Crystal; Symmetry; System; Theory; Remark; Result
monoclinic Mo2AsS2; P2_1/m, no. 11; -; r2SCAN meta-GGA; -; "length of lattice vector a 6.324 angstrom; cell length b 3.200 angstrom; c lattice constant 8.763 angstrom; calculated density 6.369 g/cm3; mean distance to the closest neighbouring atom 2.419 angstrom; ∠(a, c) of the conventional cell 103.3 deg"
MnP-type PdSi; -; arsenic dopant on a palladium site, 1 in 16; HSE06 hybrid DFT; -; DOS within ~0.4 eV of E_F 0.255 states/eV per atom
Hf4Ti2Si3Ge; Amm2; -; DFT-LDA; doubtful: it includes the strain energy of another functional's geometry; mixing enthalpy with respect to P4/mbm Hf2TiSi2 and P4/mbm Hf2TiGe2 0.677 meV/atom
Fe5CoPt4; Pmmm; (110) surface, 8.6 Å film; vdW-DF2; -; "DOS within ~0.2 eV of E_F 1.030 states/eV per atom; near-E_F spin polarization -49.10 %; largest on-site spin moment 2.917 μB"
orthorhombic ordered Ga0.75Al0.25P; I2_12_12_1, no. 24; -; optB88-vdW; -; "calculated largest E_g near the Fermi energy 1.689 eV; calculated E_LUMO − E_HOMO 1.689 eV"
cubic Al8Pt7Ru; Pm-3m, no. 221; -; PET-OMat-S (machine-learned potential); -; E_f -0.92 eV/atom
monoclinic TiHf4SSe9; Cm, no. 8; 2D sheet, 2 layers; DFT-LDA; -; CBM depth below vacuum 5.56 eV
tetragonal RhIrMnTa; I-4m2, no. 119; neutral rhodium on the iridium site, 32-atom cell; HISS; -; "DOS within ~0.4 eV of E_F 0.356 states/eV per atom; total spin magnetic moment of the cell 0.000 μB; largest on-site spin moment 4.322 μB"